Computed values

Formula; Space group; Case; Method; Remark; Formation energy [eV]
BiTaO4; Pnc2; neutral O vacancy (3-fold site), 24-atom cell, from the pure elements; DFT (LDA); doubtful: it includes the strain energy of another functional's geometry; 4.9
Nb2CuAl3; R-3m; neutral Cu-on-Al antisite, 24-atom cell, from the pure elements; optB88-vdW; doubtful: it includes the strain energy of another functional's geometry; 0.8
YScIn2N4; I4/mmm, no. 139; neutral yttrium vacancy, 32-atom supercell, elemental reference states; DFT (r2SCAN); -; 9.6
W4Ir5Zn; P4/mmm, no. 123; neutral carbon interstitial defect, 40-atom supercell, elemental reference states; DFT (r2SCAN); doubtful; 1.1
TiNbV4; F-43m, no. 216; neutral vanadium antisite on the titanium site, 24-atom supercell, elemental reference states; PET-OMAD-S (machine-learned potential); -; 0.3
ZrInAl2; I-4m2, no. 119; neutral indium antisite on the zirconium site, 36-atom supercell, elemental reference states; DFT (r2SCAN); -; 3.4
Pb6Sn2Se7Te; Pm, no. 6; neutral tin interstitial, 32-atom supercell, elemental reference states; GAM; doubtful: it includes the strain energy of another functional's geometry; 3.1
Fe2CoPt; I-4m2; neutral Co-on-Pt antisite, 36-atom cell, from the pure elements; DFT (r2SCAN); -; 0.7
Zr4VC2N3; Imm2; neutral C vacancy (site 1 of 2), 30-atom cell, from the pure elements; DFT (r2SCAN); -; 1.1
BSF; Amm2, no. 38; neutral sulfur interstitial, 24-atom supercell, elemental reference states; N12; doubtful: it includes the strain energy of another functional's geometry; 1.2
Mg3La4Ag; P4/mmm, no. 123; neutral lanthanum vacancy (14-fold site), 32-atom supercell, elemental reference states; DFT (r2SCAN); -; 1.5
K2AuAsS4; P21/m, no. 11; neutral potassium vacancy (11-fold site), 32-atom supercell, elemental reference states; DFT-PBEsol; -; 3.6